Formula  System  Functional  Remark  Result
Cl/Si₀.₅Ge₀.₅(100)-(2×1) with two Cl per dimer, one on each atom  surface Si atom (bonded to Cl, Si and 2 Ge; 2.1 Å below the surface's top heavy atom; one of 2 alike)  r2SCAN ΔSCF on r2SCAN+rVV10 geometries  one random arrangement of the alloy  Si 2p3/2 ionization potential (IP, relative to vacuum, aligned to one experimental line) 106.08 eV; XPS chemical shift of Si 2p3/2 from the substrate component 0.77 eV; Si 2p3/2 initial-state shift vs. the substrate line 0.56 eV; final-state component of the Si 2p3/2 CLS (referenced to the substrate line) 0.21 eV
uncovered (110) face of tungsten  Si atom (in C3H7Si; bonded to C, and to 4 W of the surface) of reacted Si(nPr)Cl3 (split into C3H7Si (on W) and 3 × Cl (on W)), adsorbate coverage of 0.88 per nm²  r2SCAN ΔSCF on r2SCAN+rVV10 geometries  its lab check passed, but had no case like this; other products may be lower  binding energy Eb of the silicon 2p3/2 level with respect to the Fermi energy after calibration to one experimental line 98.65 eV
amorphous SiO2 with 4.1 OH per nm²  Si atom (in ClH2OSi; bonded to H, O and Cl, and to O of the surface) of the adsorbed product of the step O-SiHCl2* + H2O → O-SiHCl(OH)* + HCl (earlier: SiHCl3 binds at O-H and loses Cl as HCl), coverage 0.69 per nm²  PBEsol ΔSCF on r2SCAN+rVV10 geometries  its lab check passed, but had no case like this; one small patch, and a learned potential made the glass; the surface is metastable, as it has a lower form; the product may have lower forms  Si 2p3/2 core ionization energy (relative to the vacuum level of the surface with no adsorbate, calibrated using one experimental peak) 108.35 eV; XPS chemical shift of Si 2p3/2 from the substrate component -0.24 eV
bare, unpassivated NiSi(010) (space group No. 62, Pnma setting, b shortest)  surface Si atom (bonded to 4 Ni and Si, and to F and W of the adsorbate; 0.2 Å above the adsorbate-free surface's top heavy atom) beside intact adsorbed WF6, adsorbate coverage of 0.89 per nm²  RPBE ΔSCF on r2SCAN+rVV10 geometries  its lab check passed, but had no case like this; the thin slab distorts; the surface is metastable, as it has a lower form; partly dissociated, with a bond stretched by over 18%; at best metastable, as a reacted form is lower  binding energy Eb of the silicon 2p3/2 level with respect to the Fermi energy after calibration to one experimental line 99.95 eV; XPS chemical shift of Si 2p3/2 from the substrate component 0.28 eV